[r2SCAN + T-matrix and Boltzmann transport] indium gallium zinc oxide (space group R3m), tantalum replacing indium (Ta_In), ordered structure, charge state +2, phonon-carrier scattering neglected, defect concentration 1×10²⁰ cm⁻³, directionally averaged (remark: this method missed its lab check on dopants that give free carriers; the defect's scattering is probably a little low; the real, disordered material conducts heat much less well): thermal conductivity (lattice part, 200 K) = 32.3 W/mK, thermal conductivity (lattice part, 400 K) = 14.7 W/mK, thermal conductivity (lattice part, 600 K) = 9.70 W/mK
[PBEsol (partly with r2SCAN force constants) + T-matrix and Boltzmann transport] silicon, substitutional iodine atom (I_Si), +1 charge state, 1 × 10²⁰ defects per cm³, excluding phonon scattering by free carriers (remark: the same calculation in r2SCAN missed its lab check on dopants that give free carriers; rough, as its electronic state depends on the k-points): thermal conductivity (lattice part, 200 K) = 62.5 W/mK, thermal conductivity (lattice part, 400 K) = 37.8 W/mK, thermal conductivity (lattice part, 600 K) = 27.7 W/mK
[r2SCAN + T-matrix and Boltzmann transport] 4H-silicon carbide (space group P6_3mc), bromine replacing carbon (Br_C), 4H, hexagonal carbon site, +3 charge state, defect density 1e20 cm⁻³, electron-phonon scattering neglected, isotropic average (remark: this method missed its lab check on dopants that give free carriers; the defect's scattering is probably a little low): thermal conductivity (lattice part, 200 K) = 272 W/mK, thermal conductivity (lattice part, 400 K) = 123 W/mK, thermal conductivity (lattice part, 600 K) = 85.3 W/mK
[r2SCAN + T-matrix and Boltzmann transport] diamond-cubic Ge (space group Fd-3m), Pb on Ge's site, neutral, 1e20 defects/cm³ (remark: this method missed its lab check): thermal conductivity (lattice part, 200 K) = 49.8 W/mK, thermal conductivity (lattice part, 400 K) = 28.3 W/mK, thermal conductivity (lattice part, 600 K) = 19.9 W/mK
[r2SCAN + T-matrix and Boltzmann transport] alpha-gallium(III) oxide (space group R-3c), hydrogen interstitial (H_i), charge state +1, free-carrier scattering neglected, defect concentration 1 × 10²⁰ cm⁻³, directionally averaged (remark: this method missed its lab check on dopants that give free carriers; the defect's scattering is probably a little low): thermal conductivity (lattice part, 200 K) = 25.3 W/mK, thermal conductivity (lattice part, 400 K) = 11.2 W/mK, thermal conductivity (lattice part, 600 K) = 7.33 W/mK
[HSE06 (partly with r2SCAN force constants) + T-matrix and Boltzmann transport] bixbyite indium(III) oxide, nitrogen replacing oxygen (N_O), Q = +3 e, N_unpaired = 2, off-site relaxation of N, free-carrier scattering omitted, N_defect = 1 x 10^20 cm^-3 (remark: the same calculation in r2SCAN missed its lab check on dopants that give free carriers; the defect's scattering is probably a little low; leaves out scattering by the defect's spin or reorientation; rough, as an atom is too loosely held to be harmonic): thermal conductivity (lattice part, 200 K) = 11.6 W/mK, thermal conductivity (lattice part, 400 K) = 6.65 W/mK, thermal conductivity (lattice part, 600 K) = 4.95 W/mK
[HSE06 (partly with r2SCAN force constants) + T-matrix and Boltzmann transport] wurtzite BeO (space group P63mc), Sb on Be's site, charge +1, no free-carrier scattering, 1e20 defects/cm³, averaged over directions (remark: the same calculation in r2SCAN missed its lab check on dopants that give free carriers; the defect's scattering is probably a little low): thermal conductivity (lattice part, 200 K) = 118 W/mK, thermal conductivity (lattice part, 400 K) = 105 W/mK, thermal conductivity (lattice part, 600 K) = 83.0 W/mK
[r2SCAN + T-matrix and Boltzmann transport] zinc-blende BP (space group F-43m), interstitial C, charge +1, 1 unpaired electron, no free-carrier scattering, 1e20 defects/cm³ (remark: this method missed its lab check on dopants that give free carriers; leaves out scattering by the defect's spin or reorientation): thermal conductivity (lattice part, 200 K) = 320 W/mK, thermal conductivity (lattice part, 400 K) = 148 W/mK, thermal conductivity (lattice part, 600 K) = 104 W/mK
[r2SCAN + T-matrix and Boltzmann transport] aluminum nitride, platinum replacing aluminum (Pt_Al), 1×10^20 uncharged defects per cm³, each with 3 unpaired electrons, mean over directions (remark: this method missed its lab check; leaves out scattering by the defect's spin or reorientation): thermal conductivity (lattice part, 200 K) = 149 W/mK, thermal conductivity (lattice part, 400 K) = 101 W/mK, thermal conductivity (lattice part, 600 K) = 75.0 W/mK
[PBEsol (partly with r2SCAN force constants) + T-matrix and Boltzmann transport] BN (space group F-43m), interstitial O, charge +1, 1 unpaired electron, no free-carrier scattering, 1e20 defects/cm³ (remark: the same calculation in r2SCAN missed its lab check on dopants that give free carriers; the defect's scattering is probably a little low; leaves out scattering by the defect's spin or reorientation; from a small supercell, whose images affect the defect strongly): thermal conductivity (lattice part, 200 K) = 869 W/mK, thermal conductivity (lattice part, 400 K) = 355 W/mK, thermal conductivity (lattice part, 600 K) = 280 W/mK
[r2SCAN + T-matrix and Boltzmann transport] diamond (carbon), substitutional platinum atom (Pt_C), +2 charge state, 1 × 10²⁰ defects per cm³, excluding phonon scattering by free carriers (remark: this method missed its lab check on dopants that give free carriers): thermal conductivity (lattice part, 200 K) = 510 W/mK, thermal conductivity (lattice part, 400 K) = 467 W/mK, thermal conductivity (lattice part, 600 K) = 422 W/mK
[PBEsol (partly with r2SCAN force constants) + T-matrix and Boltzmann transport] rutile GeO2 (space group P42/mnm), N on O's site, neutral, 1 unpaired electron, 1e20 defects/cm³, averaged over directions (remark: the same calculation in r2SCAN missed its lab check; leaves out scattering by the defect's spin or reorientation): thermal conductivity (lattice part, 200 K) = 74.6 W/mK, thermal conductivity (lattice part, 400 K) = 30.5 W/mK, thermal conductivity (lattice part, 600 K) = 19.2 W/mK
[HSE06 (partly with r2SCAN force constants) + T-matrix and Boltzmann transport] zinc-blende GeSi (space group F-43m), V on Ge's site, ordered model, charge -1, 2 unpaired electrons, no free-carrier scattering, 1e20 defects/cm³ (remark: the same calculation in r2SCAN missed its lab check on dopants that give free carriers; leaves out scattering by the defect's spin or reorientation; from a small supercell, whose images affect the defect strongly; the real, disordered material conducts heat much less well): thermal conductivity (lattice part, 200 K) = 75.7 W/mK, thermal conductivity (lattice part, 400 K) = 45.0 W/mK, thermal conductivity (lattice part, 600 K) = 33.9 W/mK
[PBEsol (partly with r2SCAN force constants) + T-matrix and Boltzmann transport] aluminum antimonide, silicon replacing aluminum (Si_Al), +1 charge state, 1 × 10²⁰ defects per cm³, excluding phonon scattering by free carriers (remark: the same calculation in r2SCAN missed its lab check on dopants that give free carriers; the defect's scattering is probably a little low): thermal conductivity (lattice part, 200 K) = 54.1 W/mK, thermal conductivity (lattice part, 400 K) = 25.0 W/mK, thermal conductivity (lattice part, 600 K) = 15.6 W/mK
[PBEsol (partly with r2SCAN force constants) + T-matrix and Boltzmann transport] magnesia, antimony replacing magnesium (Sb_Mg), +3 charge state, 1 × 10²⁰ defects per cm³, excluding phonon scattering by free carriers (remark: the same calculation in r2SCAN missed its lab check on dopants that give free carriers; the defect's scattering is probably a little low): thermal conductivity (lattice part, 200 K) = 49.5 W/mK, thermal conductivity (lattice part, 400 K) = 28.3 W/mK, thermal conductivity (lattice part, 600 K) = 19.4 W/mK
[HSE06 (partly with r2SCAN force constants) + T-matrix and Boltzmann transport] cubic boron arsenide (space group F-43m), oxygen replacing arsenic (O_As), q = +1, O relaxed off-site, no electron–phonon scattering, defect density 1e20 cm⁻³ (remark: the same calculation in r2SCAN missed its lab check on dopants that give free carriers; from a small supercell, whose images affect the defect strongly): thermal conductivity (lattice part, 200 K) = 142 W/mK, thermal conductivity (lattice part, 400 K) = 87.4 W/mK, thermal conductivity (lattice part, 600 K) = 69.9 W/mK
[r2SCAN + T-matrix and Boltzmann transport] indium(III) phosphide, magnesium replacing indium (Mg_In), -1 charge state, 1 × 10²⁰ defects per cm³, excluding phonon scattering by free carriers (remark: this method missed its lab check on dopants that give free carriers; the defect's scattering is probably a little low; the change in the bonds probably reaches beyond the atoms calculated): thermal conductivity (lattice part, 200 K) = 44.9 W/mK, thermal conductivity (lattice part, 400 K) = 24.9 W/mK, thermal conductivity (lattice part, 600 K) = 16.6 W/mK
[PBEsol (partly with r2SCAN force constants) + T-matrix and Boltzmann transport] B3 aluminium phosphide, indium replacing aluminum (In_Al), uncharged defects, concentration 1×10^20 cm^-3 (remark: the same calculation in r2SCAN missed its lab check): thermal conductivity (lattice part, 200 K) = 56.6 W/mK, thermal conductivity (lattice part, 400 K) = 30.9 W/mK, thermal conductivity (lattice part, 600 K) = 21.3 W/mK
[PBEsol (partly with r2SCAN force constants) + T-matrix and Boltzmann transport] zinc-blende GaAs (space group F-43m), O on As's site, charge -1, O relaxed off the site, no free-carrier scattering, 1e20 defects/cm³ (remark: the same calculation in r2SCAN missed its lab check on dopants that give free carriers; the defect's scattering is probably a little low; from a small supercell, whose images affect the defect strongly; rough, as an atom is too loosely held to be harmonic): thermal conductivity (lattice part, 200 K) = 13.6 W/mK, thermal conductivity (lattice part, 400 K) = 9.93 W/mK, thermal conductivity (lattice part, 600 K) = 7.72 W/mK
[r2SCAN + T-matrix and Boltzmann transport] beta-silicon nitride (space group P6_3/m), arsenic replacing silicon (As_Si), charge state +1, free-carrier scattering neglected, defect concentration 1 × 10²⁰ cm⁻³, directionally averaged (remark: this method missed its lab check on dopants that give free carriers; the defect's scattering is probably a little low; this method makes the pure crystal's conductivity far too high): thermal conductivity (lattice part, 200 K) = 171 W/mK, thermal conductivity (lattice part, 400 K) = 87.3 W/mK, thermal conductivity (lattice part, 600 K) = 59.6 W/mK
[r2SCAN + T-matrix and Boltzmann transport] α-aluminum oxide (space group R-3c), hydrogen interstitial (H_i), charge state -1, free-carrier scattering neglected, defect concentration 1 × 10²⁰ cm⁻³, directionally averaged (remark: this method missed its lab check on dopants that give free carriers; the defect's scattering is probably a little low): thermal conductivity (lattice part, 200 K) = 59.6 W/mK, thermal conductivity (lattice part, 400 K) = 24.2 W/mK, thermal conductivity (lattice part, 600 K) = 15.9 W/mK
[PBEsol (partly with r2SCAN force constants) + T-matrix and Boltzmann transport] indium(III) arsenide, nitrogen replacing arsenic (N_As), uncharged defects, concentration 1×10^20 cm^-3 (remark: the same calculation in r2SCAN missed its lab check; the host's gap nearly or wholly closes in this functional): thermal conductivity (lattice part, 200 K) = 23.9 W/mK, thermal conductivity (lattice part, 400 K) = 11.4 W/mK, thermal conductivity (lattice part, 600 K) = 7.22 W/mK
[r2SCAN + T-matrix and Boltzmann transport] gallium(III) nitride, tantalum replacing gallium (Ta_Ga), charge state +2, free-carrier scattering neglected, defect concentration 1 × 10²⁰ cm⁻³, directionally averaged (remark: this method missed its lab check on dopants that give free carriers; the defect's scattering is probably a little low): thermal conductivity (lattice part, 200 K) = 142 W/mK, thermal conductivity (lattice part, 400 K) = 81.2 W/mK, thermal conductivity (lattice part, 600 K) = 60.0 W/mK
[HSE06 (partly with r2SCAN force constants) + T-matrix and Boltzmann transport] zinc-blende AlAs (space group F-43m), Be on Al's site, charge -1, no free-carrier scattering, 1e20 defects/cm³ (remark: the same calculation in r2SCAN missed its lab check on dopants that give free carriers; the defect's scattering is probably a little low): thermal conductivity (lattice part, 200 K) = 116 W/mK, thermal conductivity (lattice part, 400 K) = 55.8 W/mK, thermal conductivity (lattice part, 600 K) = 35.6 W/mK